Computed values

Within PET-OMat-S (machine-learned potential), the Pd-Hg-Pb compound PdHgPb₄ in I422, #97 is found to have a C44 of 7.47 GPa, a Voigt-Reuss-Hill Poisson ratio ν_VRH of 0.379, an isotropic aggregate VP of 2.349 km/s, a speed of sound (shear waves, polycrystal) of 1.036 km/s and a Debye characteristic temperature from elastic data of 115.5 K.
Co3Pt2Si10 in C2/m was studied in MACE-MPA-0 (machine-learned potential), where its C44 equals 46.51 GPa, its Voigt-Reuss-Hill Poisson ratio ν_VRH equals 0.374, its isotropic aggregate VP equals 5.940 km/s, its speed of sound (shear waves, polycrystal) equals 2.663 km/s and its Debye characteristic temperature from elastic data equals 368.6 K.
Ba₂ZrNbO₆ (barium zirconium niobium oxide) in P4/mmm, #123 was studied in SevenNet-l3i5 (machine-learned potential), where its C44 equals 62.42 GPa.
Ga2AlP2As in P3m1 (on the lattice of In2AlP2As) was studied in MACE-MPA-0+D3(BJ) (machine-learned potential), where its C44 equals 28.72 GPa, its Voigt-Reuss-Hill Poisson ratio ν_VRH equals 0.150, its isotropic aggregate VP equals 4.846 km/s, its speed of sound (shear waves, polycrystal) equals 3.110 km/s and its Debye characteristic temperature from elastic data equals 349.8 K.
the Fe-Ni compound FeNi₂ in I4/mmm, #139 was studied in PET-OMat-S (machine-learned potential), where its C44 equals 121.4 GPa, its Voigt-Reuss-Hill Poisson ratio ν_VRH equals 0.282, its isotropic aggregate VP equals 5.628 km/s, its speed of sound (shear waves, polycrystal) equals 3.099 km/s and its Debye characteristic temperature from elastic data equals 461.9 K.
HgZn₄S₅ (mercury zinc sulfide) in R3m, #160 was studied in Stillinger-Weber (force field), where its C44 equals 21.05 GPa, its Voigt-Reuss-Hill Poisson ratio ν_VRH equals 0.364, its isotropic aggregate VP equals 4.742 km/s, its speed of sound (shear waves, polycrystal) equals 2.191 km/s and its Debye characteristic temperature from elastic data equals 267.1 K.
Within DFT-r2SCAN, CuAl2 in I4/mmm (on the lattice of RuAl2) is found to have a C44 of 45.96 GPa.
Within PET-OMat-S (machine-learned potential), Sr₃CuFe₂O₆ (strontium copper iron oxide) in P4/mmm, #123 is found to have a C44 of 44.19 GPa, a Voigt-Reuss-Hill Poisson ratio ν_VRH of 0.245, an isotropic aggregate VP of 5.792 km/s, a speed of sound (shear waves, polycrystal) of 3.365 km/s and a Debye characteristic temperature from elastic data of 460.5 K.
CrMoN₂ (chromium molybdenum nitride) in P-6m2, #187 was studied in MACE-MPA-0 (machine-learned potential) (remark: not the ground state), where its C44 equals 90.05 GPa, its Voigt-Reuss-Hill Poisson ratio ν_VRH equals 0.350, its isotropic aggregate VP equals 7.585 km/s, its speed of sound (shear waves, polycrystal) equals 3.639 km/s and its Debye characteristic temperature from elastic data equals 574.2 K.
Fe2P-type MnFeP was studied in PET-OMat-S (machine-learned potential), where its C44 equals 113.4 GPa, its Voigt-Reuss-Hill Poisson ratio ν_VRH equals 0.266, its isotropic aggregate VP equals 6.728 km/s, its speed of sound (shear waves, polycrystal) equals 3.799 km/s and its Debye characteristic temperature from elastic data equals 560.4 K.
Cr₄Sn₂CN in P-3m1, #164 was studied in PET-OMat-S (machine-learned potential), where its C44 equals 45.51 GPa.
Pb2HfTiO6 in Fm-3m was studied in DFT-PBEsol, where its C44 equals 58.06 GPa.
Co3IrSi4 in R3 was studied in GFN1-xTB (tight binding), where its C44 equals 66.49 GPa, its Voigt-Reuss-Hill Poisson ratio ν_VRH equals 0.338, its isotropic aggregate VP equals 5.604 km/s, its speed of sound (shear waves, polycrystal) equals 2.770 km/s and its Debye characteristic temperature from elastic data equals 400.3 K.
Within DFT (LDA), boron arsenide (BAs) in P6₃/mmc, #194 (remark: doubtful) is found to have a C44 of 6.95 GPa and a Voigt-Reuss-Hill Poisson ratio ν_VRH of 0.223. Experimentally, BAs (cubic, F-43m) has a Poisson's ratio of 0.22.
Within DFT-PBEsol, face-centered cubic palladium is found to have a C44 of 77.24 GPa. Measurements on it find a C44 of 71.2 GPa (fcc, 0 K).
Within PET-OMat-S (machine-learned potential), Zr2TaC in P63/mmc is found to have a C44 of 37.71 GPa, a Voigt-Reuss-Hill Poisson ratio ν_VRH of 0.337, an isotropic aggregate VP of 4.938 km/s, a speed of sound (shear waves, polycrystal) of 2.451 km/s and a Debye characteristic temperature from elastic data of 317.1 K.
Within EAM (force field), Bh CoPt in P-6m2, #187 is found to have a C44 of 58.20 GPa, a Voigt-Reuss-Hill Poisson ratio ν_VRH of 0.386, an isotropic aggregate VP of 4.398 km/s, a speed of sound (shear waves, polycrystal) of 1.894 km/s and a Debye characteristic temperature from elastic data of 273.1 K.
YLi₂B₂C in I4/mmm, #139 was studied in PET-OMat-S (machine-learned potential), where its C44 equals 26.03 GPa and its Voigt-Reuss-Hill Poisson ratio ν_VRH equals 0.295.
Within PET-OMat-S (machine-learned potential), Sc3AlN4 in R-3m is found to have a C44 of 129.9 GPa.
Within PET-OMAD-S (machine-learned potential), NaNbS2 in P63/mmc is found to have a C44 of 42.76 GPa.
Within GFN1-xTB (tight binding), Ge7C5 in R3 is found to have a C44 of 53.33 GPa, a Voigt-Reuss-Hill Poisson ratio ν_VRH of 0.249, an empirically estimated Vickers hardness of 11.05 GPa, an isotropic aggregate VP of 6.357 km/s, a speed of sound (shear waves, polycrystal) of 3.675 km/s and a Debye characteristic temperature from elastic data of 497.9 K.
the Co-Pt-Ni compound CoPtNi₂ in P4mm, #99 was studied in EAM (force field), where its C44 equals 98.22 GPa, its Voigt-Reuss-Hill Poisson ratio ν_VRH equals 0.352, its isotropic aggregate VP equals 4.496 km/s, its speed of sound (shear waves, polycrystal) equals 2.150 km/s and its Debye characteristic temperature from elastic data equals 316.7 K.
the Ti-Ta-Nb-Ru compound TiTaNbRu₉ in P4mm, #99 was studied in MACE-MPA-0 (machine-learned potential), where its C44 equals 118.2 GPa, its Voigt-Reuss-Hill Poisson ratio ν_VRH equals 0.332, its isotropic aggregate VP equals 5.667 km/s, its speed of sound (shear waves, polycrystal) equals 2.842 km/s and its Debye characteristic temperature from elastic data equals 386.7 K.
Within EAM (force field), CoCu3Al3 in R3m (remark: doubtful: it relaxed to a cell whose proportions differ from the given one's by over 8%) is found to have a C44 of 24.95 GPa.